Calculated properties

DFT-HSE06 run on P-4m2 AlInP2(001) [zincblende (100)] on I-42d ZnSnP2(100), fit 3 (remark: not checked against measurements) finished: valence offset (film less substrate) = -0.30 eV, conduction offset (film less substrate) = 0.16 eV
DFT-r2SCAN run on β-Ga₂O₃(100)–TiPt₃ interface finished: interface energy = -0.57 J/m²
r²SCAN+rVV10 with HSE06 band edges run on CaF₂(111) contacted by fcc Co(111) (remark: this method failed a lab check: a barrier's change between two metals on one substrate) finished: electron barrier = 3.83 eV, hole barrier = 5.66 eV
r²SCAN+rVV10 run on I4/mcm Ir3Si(001) on I41/amd TiO2(112) finished: shortest distance across = 1.66 Å, interface dipole = -0.50 eV
DFT-r2SCAN run on substitutional Mg on the Ga site at the InAs/GaSb(001) interface, 1.33×10¹⁴ per cm² finished: energy relative to the main interface site (in place of Ga, in the interior of GaSb) = 0.05 eV, energy relative to the main interface site (in place of Ga, in the eighth atomic layer of GaSb) = 0.05 eV, energy relative to the main interface site (in place of Ga, in the fourth atomic layer of GaSb) = 0.05 eV, energy relative to the main interface site (in place of Ga, in the second atomic layer of GaSb) = 0.00 eV
dielectric-dependent PBE0 run on 4H-SiC/a-La₀.₇Si₀.₃O₁.₆₅ interface (remark: a learned potential made the glass) finished: computed insulator gap = 6.035 eV
r²SCAN+rVV10 run on HfN(100)/Hf(101̄0) stack finished: work of separation = 3.60 J/m², shortest distance across = 2.25 Å, contact potential = -1.70 eV
r²SCAN with HSE06 band edges run on RhSb on SiGe(110) (remark: this method failed its lab check) finished: electron barrier = 0.84 eV, hole barrier = 0.19 eV
r²SCAN+rVV10 run on cubic GeTe(111)/CaAgP(101̄0) stack finished: work of separation = 1.29 J/m², shortest distance across = 2.55 Å, interface dipole = 1.78 eV
r²SCAN+rVV10 run on WC(101̄1)/BiFeO₃(112̄0) stack finished: shortest distance across = 1.96 Å
r²SCAN+rVV10 run on SrAg₅(0001)/B₆P(0001) stack finished: shortest distance across = 2.21 Å, interface dipole = -1.73 eV
r²SCAN+rVV10 with HSE06 band edges run on AlInAs₂(112) [zincblende (110)] grown on InGaP₂(112) [zincblende (110)], fit 2 (remark: not checked against measurements) finished: valence offset (film less substrate) = 0.27 eV, conduction offset (film less substrate) = -0.11 eV
r²SCAN with HSE06 band edges run on crystalline Zr₃V/a-ZrO₂ gate stack (remark: a learned potential made the glass; doubtful) finished: hole barrier = 4.204 eV
r²SCAN+rVV10 run on MoB(001)/RaF₂(110) stack finished: shortest distance across = 2.17 Å, interface dipole = 2.06 eV
DFT-r2SCAN run on crystalline PdTa on amorphous HfO2 with 7 O/nm² between them (remark: a learned potential made the glass; this method failed its lab check) finished: effective work function = 4.468 eV
r²SCAN with HSE06 band edges run on InAlAs₂(001)–Ti₃Cu₄ interface (remark: this method failed its lab check) finished: electron barrier = 0.39 eV, hole barrier = 0.97 eV